With revPBE, we obtain for the (1 1 0) face of RhPt [P4/mmm] (thickness t = 5.8 Å) a calculated bandgap energy of 0.00 eV.
With r2SCAN, we obtain for the (001) surface of TiO2 [Pnma] (4.5 Å film) an electron affinity of 4.10 eV. In experiments on TiO2 (phase not stated), the electron affinity is 3.9 eV.
Calculations on a scandium atom occupying a tungsten lattice site (ScW) in NbWSe4 [P-6m2] (1/4 substitution) with PBE+D3(BJ) yield a cell length a of 3.405 angstrom, a unit cell dimension c of 12.53 angstrom, an average distance from the impurity site to the 6 nearest atoms of 2.634 angstrom and a volumetric strain based on volume per atom of 2.234 %.
With PBEsol, we obtain for Na2MgSe2 [P-4m2] a cell length a of 4.555 angstrom, a unit cell dimension c of 6.690 angstrom, a density ρ of 2.730 g cm⁻³, a mean distance to the closest neighbouring atom of 2.754 angstrom and an average distance from Se to its 6 nearest neighbors of 2.788 angstrom.
Calculations on CaF2-type CoSi2 with PBE yield a ΔEf of -0.45 eV/atom. Experimentally, CoSi2 (Fm-3m) has a formation enthalpy of -24.6 kcal/mol, or -0.356 eV/atom (298 K).
Calculations on HfTiSn2S8 [C2/m] with LDA yield a ΔEf of -1.02 eV/atom.
Calculations on neutral germanium on the titanium site (Ge_Ti) (site 1 of 2) in GeTi2VO8 [Cmm2] (24-site supercell, all Δμ = 0 relative to the elemental phases) with PBE yield a defect formation energy of 4.28 eV.
Calculations on the (1 0 0) face of TaVN2 [Imm2] (thickness t = 5.7 Å) with PBE yield an electronic DOS in a window of about ±0.2 eV centered on the Fermi energy of 0.812 states/eV per atom.
With PBEsol, we obtain for a tungsten atom occupying a titanium lattice site (WTi) in TiCo2NiSi5 [Imm2] (1/4 substitution) an electronic DOS in a window of about ±0.4 eV centered on the Fermi energy of 0.348 states/eV per atom.
Calculations on CoFe [Imma] with PBE yield a magnetization M of 2.23 Bohr magnetons per atom. Experiment gives CoFe (phase not stated) a saturation moment per atom of 2.4 μB (293 K).
Calculations on the (100) surface of TiVO4 [Cmmm] (6.5 Å film) with PW91 yield a maximum spin magnetic moment on a single atom of 0.971 μ_B.
Calculations on the (10-10) face of PdNiSi [P-62m] (thickness t = 15.8 Å) with MACE-MPA-0 (machine-learned potential) yield a surface energy of 1.66 J/m^2.
Calculations on Zn3Cd [Imm2] with MACE-MPA-0 (machine-learned potential) yield a cell volume per atom of 17.3 Å^3/atom.
With PBEsol, we obtain for the (11-20) surface of CdZnAsI [R3m] (4.4 Å film) an ionisation energy of 5.64 eV.
With PBE, we obtain for FeNiB2 [P21/m] a calculated bandgap energy of 0.00 eV.
Calculations on a free-standing 2D crystal of TiSnS4 [P2/m] (4-layer-thick film) with PBE (remark: doubtful) yield an electronic DOS in a window of about ±0.2 eV centered on the Fermi energy of 0.168 states/eV per atom.
Calculations on SnSiO4 [Cmmm] with mBJ yield a calculated largest spacing between adjacent energy levels near the Fermi level of 3.602 eV and a calculated gap between the highest occupied and lowest unoccupied levels of 3.602 eV.
With PBE, we obtain for an oxygen atom occupying a nitrogen lattice site (ON) (site 3 of 4) in alpha-Ge3N4 (1/16 substitution) a calculated largest spacing between adjacent energy levels near the Fermi level of 1.738 eV and a calculated gap between the highest occupied and lowest unoccupied levels of 0.000 eV.
Calculations on the (1 1 0) face of chalcopyrite CuAlTe2 (thickness t = 10.8 Å) with PBEsol+D3 yield an electron affinity of 4.12 eV.
With PBE, we obtain for a niobium atom occupying a titanium lattice site (NbTi) in Ti6Ir7Al16 [Fm-3m] (1/6 substitution) a cell length a of 12.15 angstrom, an average distance from the impurity site to the 16 nearest atoms of 3.073 angstrom and a volumetric strain based on volume per atom of -0.029 %.
Calculations on the (0 0 1) face of β-tin Si (thickness t = 4.6 Å) with RPBE yield a surface energy of 0.72 J/m^2. In the lab, Si (Fd-3m) shows a surface energy of 1.24 J/m² (single crystal, solid-vapour).
Calculations on Ge3Si8P [Cm] (dopants on mutually distant sites) with PBE (remark: doubtful: the cells may differ in a second way, such as a distortion that only some of them made, so their differences needn't come from the stated change) yield a pair association energy (negative favors association) of 0.001 eV.
Calculations on a sheet of LiOH [P4/nmm] (2 layers) with r2SCAN+D3(BJ) yield an out-of-plane distance between the outermost atoms of 7.767 angstrom and an average spacing between adjacent layers of 4.162 angstrom.
With LDA, we obtain for CaZrAl2Pb2 [I4mm] (remark: without LO-TO splitting) an ω_max(Γ) of 292 cm⁻¹.